DFT results

formula  symmetry  functional  remark  mean atomic volume [Å3/atom]
Al2Ni3Co  P2/m  r²SCAN  doubtful  11.4